compound & case & theory & remark & result \\
\hline
Si(100)-(2×1) surface with every surface dimer terminated by one H per atom & etch step Br2(g) → Br (on its neighbour Si) + Br (on the site's own Si), with the surface's Si-Si parted (the first reaction of Br2 near the Si-Si back bond of (*Si)2(*SiH)SiH), surface area of 1.18 nm² per cell & transition-state theory on HSE06-D3(BJ)//r2SCAN+rVV10 & r2SCAN+rVV10 missed its lab check on barriers; another bond may react more easily & log10 of the reaction rate per free site (s⁻¹) from the gas at 1 Torr and 25 °C -0.5; log10 of the reaction rate per free site (s⁻¹) from the gas at 1 Torr and 250 °C 0.7; log10 of the reaction rate per free site (s⁻¹) from the gas at 1 Torr and 600 °C 1.5; log10(k/s⁻¹) from the adsorbed state at 25 °C 2.9; log10(k/s⁻¹) from the adsorbed state at 250 °C 7.0; log10(k/s⁻¹) from the adsorbed state at 600 °C 9.2 \\
amorphous SiO2 with 4.1 OH per nm² & etch step (*O)Si(OH)3 + H2O(g) → *OH + Si(OH)4(g) (H2O breaking the last Si-O back bond, with a neighbouring group of the surface as the proton's relay; once the site has reacted with 1 H2O), at a site where one Si atom starts bonded to O at 1.61, O at 1.62, O at 1.63, O at 1.64 Å, 1.45 nm² cell & transition-state theory on ωB97M-V//r2SCAN+rVV10 & r2SCAN+rVV10 missed its lab check on barriers; one patch of a glass that a learned potential made; one site of one small amorphous model; the products lie above the transition state; the surface is metastable, as it has a lower form & log10 of the reaction rate per free site (s⁻¹) from the gas at 1 Torr and 25 °C -11.3; log10 of the reaction rate per free site (s⁻¹) from the gas at 1 Torr and 250 °C -6.0; log10 of the reaction rate per free site (s⁻¹) from the gas at 1 Torr and 600 °C -3.1; log10(k/s⁻¹) from the adsorbed state at 25 °C -9.3; log10(k/s⁻¹) from the adsorbed state at 250 °C -0.3; log10(k/s⁻¹) from the adsorbed state at 600 °C 4.4 \\
Si0.5Ge0.5(100)-(2×1), with one H on each dimer atom & etch step (*Si)2(*SiH)GeH + HF(g) → (*Si)(*SiH)GeHF + *SiH (HF breaking the Ge-Si back bond), at a site where one Ge atom starts bonded to H at 1.54, Si at 2.40, Si at 2.41, Si at 2.44 Å, 1.22 nm² cell & transition-state theory on ωB97M-V//r2SCAN+rVV10 with a CCSD(T) cluster correction & r2SCAN+rVV10 missed its lab check on barriers; a lower path may exist; one random arrangement of the alloy & log10 of the reaction rate per free site (s⁻¹) from the gas at 1 Torr and 25 °C -30.0; log10 of the reaction rate per free site (s⁻¹) from the gas at 1 Torr and 250 °C -15.7; log10 of the reaction rate per free site (s⁻¹) from the gas at 1 Torr and 600 °C -8.0; log10(k/s⁻¹) from the adsorbed state at 25 °C -23.6 \\